Simulation summary

PBEsol on r²SCAN geometries gives Ag incorporated on the Al sublattice in cubic PtAl2 (platinum dialuminide) (Fm-3m) (chemical potentials bounded by the elemental phases or spontaneous vacancy formation, competing compounds not considered) (remark: not checked against measurements) an Ag impurity formation energy in the Pt-rich limit, referenced to bulk Ag of 0.28 eV and an Ag impurity formation energy in the Al-rich limit, referenced to bulk Ag of 1.58 eV. RPBE on r²SCAN geometries predicts that Cr incorporated on the Si sublattice in hexagonal Ti5Si3 (pentatitanium trisilicide) (P63/mcm) (chemical potentials bounded by the elemental phases or spontaneous vacancy formation, competing compounds not considered) (remark: not checked against measurements) has a Cr impurity formation energy in the Ti-rich limit, referenced to bulk Cr of 0.92 eV and a Cr impurity formation energy in the Si-rich limit, referenced to bulk Cr of 2.92 eV. RPBE on r²SCAN geometries predicts that Rh on Nb's site in NbSi2 (P6222) (remark: not checked against measurements) has a dissolution energy of Rh with elemental bulk Rh and Nb as reference states of 0.92 eV. r²SCAN+rVV10 gives one He atom in amorphous Na2Si2O5 (at one cell's lowest site, centred 2.31 Å from the nearest atom of the undisturbed glass, closest contact He to Na 2.35 Å) (remark: not checked against measurements; a learned potential made the glass) a binding energy of the dissolved species in the host (free gas as zero, negative if bound) of 0.02 eV and a change in zero-point energy on dissolution of 0.03 eV. optB86b-vdW on r²SCAN geometries gives Au incorporated on the Nb sublattice in hexagonal NbN (niobium nitride) (P-6m2) (chemical potentials bounded by the elemental phases or spontaneous vacancy formation, competing compounds not considered) (remark: not checked against measurements) an Au impurity formation energy in the Nb-rich limit, referenced to bulk Au of 5.40 eV and an Au impurity formation energy in the N-rich limit, referenced to bulk Au of 2.73 eV. rev-vdW-DF2 on r²SCAN+rVV10 geometries predicts that one HCl molecule in amorphous GeS2 (at one cell's lowest site, centred 3.18 Å from the nearest atom of the undisturbed glass, closest contact H to S 2.30 Å) (remark: not checked against measurements; a learned potential made the glass; for the intact gas, which may also react with the glass) has a binding energy of the dissolved species in the host (free gas as zero, negative if bound) of -0.43 eV. PBEsol on r²SCAN geometries predicts that interstitially incorporated Mo in amorphous Sc2O3 (charge state q = 0, lowest-energy site per supercell, averaged over supercells) (remark: not checked against measurements; a learned potential made the glass) has a solution energy referenced to bulk Mo of 3.84 eV and an insertion energy relative to an isolated Mo atom of -3.28 eV. r2SCAN meta-GGA gives Si on N's site in Ta5N6 (P63/mcm) (remark: not checked against measurements; the ideal crystal is unstable in this method) a Si impurity formation energy, referenced to bulk Si and N2 of 4.50 eV. PBEsol on r²SCAN geometries predicts that interstitially incorporated Mg in amorphous SnO2 (charge state +2, E_F at midgap, averaged over the lowest-energy site of each cell) (remark: not checked against measurements; a learned potential made the glass) has a solution energy referenced to bulk Mg of -6.30 eV and an insertion energy relative to an isolated Mg atom of -8.01 eV. PBEsol on r²SCAN geometries predicts that Sn incorporated on the Mo sublattice in cubic Mo3Si (trimolybdenum silicide) (Pm-3n) (remark: not checked against measurements) has a dissolution energy of Sn with elemental bulk Sn and Mo as reference states of 3.23 eV. r2SCAN meta-GGA predicts that Na on Ni's site in Ni3Si (Pm-3m) (rich limits set by the pure elements or spontaneous vacancies, ignoring other compounds) (remark: not checked against measurements) has a Na impurity formation energy in the Ni-rich limit, referenced to bulk Na of 3.09 eV and a Na impurity formation energy in the Si-rich limit, referenced to bulk Na of 2.51 eV. r2SCAN meta-GGA predicts that Li incorporated on the Nb sublattice in cubic NbC (niobium carbide) (Fm-3m) (remark: not checked against measurements; may not be converged with the cell's size) has a dissolution energy of Li with elemental bulk Li and Nb as reference states of 1.97 eV. DD-PBE0 on r²SCAN geometries gives an extra Sb atom in phosphosilicate glass with one P to eight Si (charge +1, Fermi level at mid-gap, mean over cells' lowest sites) (remark: not checked against measurements; the glass is a bond-switching model) an insertion energy relative to an isolated Sb atom of -0.16 eV. RPBE on r²SCAN geometries gives Zr incorporated on the Sc sublattice in cubic ScAl (Pm-3m) (chemical potentials bounded by the elemental phases or spontaneous vacancy formation, competing compounds not considered) (remark: not checked against measurements) a Zr impurity formation energy in the Sc-rich limit, referenced to bulk Zr of 0.22 eV and a Zr impurity formation energy in the Al-rich limit, referenced to bulk Zr of -0.64 eV. r²SCAN+rVV10 on rescaled r²SCAN geometries predicts that P bound to the Al vacancy in tetragonal Ru2Al3 (I4/mmm) (lowest-energy V_Al site, P coordination: 5 Ru + 5 Al, incl. E_f(V_Al), μ_P from P2(g), μ_Al from pure Al) (remark: not checked against measurements) has a heat of solution without zero-point correction of -1.27 eV and a ΔE_sol (with r2SCAN ZPE correction) of -1.24 eV. HSE06 on r²SCAN geometries gives interstitially incorporated Ag in amorphous AlN (charge state +1, E_F at midgap, averaged over the lowest-energy site of each cell) (remark: not checked against measurements; a learned potential made the glass; the glass settled further in some cells) an insertion energy relative to an isolated Ag atom of -0.61 eV.